Formula  Space group  System  Method  C33 [GPa]  C44 [GPa]  Poisson's ratio νH in the Hill approximation  Longitudinal wave speed cL in a polycrystal [km s⁻¹]  Isotropic aggregate VS [km s⁻¹]  Debye characteristic temperature from elastic data [K]
V2CrRu9  P4/mmm, No. 123  -  r2SCAN  441.5  207.5  0.279  6.835  3.783  529.1
RuTi4Al5  P4/mmm, No. 123  -  r2SCAN  158.7  119.2  0.248  7.165  4.145  547.6
Ni4ZnGaN2  P-6m2, No. 187  -  r2SCAN  273.4  83.15  0.322  5.763  2.956  450.5
ordered Ti0.8Zr0.2Fe  P4/mmm, No. 123  at a pressure of 6 GPa  PBEsol  408.0  70.46  0.317  6.874  3.560  509.8
Sc4RuIr  I422, No. 97  at a pressure of 4 GPa  HSEsol  252.0  14.74  0.377  5.000  2.220  280.2
LaNiRuGe2  I-4m2, No. 119  -  r2SCAN  137.4  81.09  0.265  5.003  2.829  356.8
ordered Mg0.5Zn0.5Se  I-42d, No. 122  -  PBEsol  69.94  29.04  0.339  4.412  2.176  251.3
BaHSI  P63mc  -  PBEsol  27.40  7.52  0.352  2.663  1.274  133.9